* Ga3P2N (Cc), -2.4% uniaxial strain along [010]: HSE06@PBE theoretical band gap 1.82 eV
* tetragonal ZnMnSb2 (P4/nmm): PET-OMat-S (machine-learned potential) (remark: not the ground state) formation energy 0.16 eV/atom
* γ-silver(I) iodide: PBE theoretical smallest direct gap 1.337 eV [measured: band gap = 2.8 eV (zincblende)]
* trigonal ordered Cd0.75Zn0.25S0.5Se0.5 (P3m1): PBEsol theoretical smallest direct gap 0.605 eV
* L12 TiZn3, fixed VZn3 cell: PBE lowest optical phonon at the zone centre (negative if imaginary) 156.7 cm⁻¹
* MoPt2-type VPt2 (Immm): r2SCAN theoretical band gap 0.00 eV
* cubic cesium hexachlorotitanate (Fm-3m), pressure: 6 GPa: HSE06 theoretical smallest direct gap 3.516 eV
* triclinic CaGe2O5, ε = +3% along [010], all other strain components zero: revPBE+D3(BJ) (remark: doubtful) hole mass (harmonic mean over directions) 2.857 m_e
* trigonal Ga2AlAs3 (P3m1): PET-MAD-S 1.6 (machine-learned potential) shear modulus (Hill average) 40.16 GPa, Young's modulus (Hill average) 99.96 GPa, elastic constant C11 126.6 GPa, elastic constant C12 38.50 GPa, elastic constant C13 30.54 GPa, elastic constant C33 134.8 GPa
* fcc aluminum: rev-vdW-DF2 elastic constant C44 28.83 GPa [measured: C44 = 28 GPa (single crystal, 300 K)]
* rhombohedral In6WO12 (R-3), +4.5% equibiaxial strain in (0001): SCAN theoretical band gap 2.27 eV
* 1T-PtSe2 (P-3m1), -2.4% uniaxial strain along [1-100]: LDA density of states within about 0.2 eV of the Fermi level 0.247 states/eV per atom, energy relative to the unstrained cell 4.181 meV/atom, uniaxial stress, positive in tension -2.709 GPa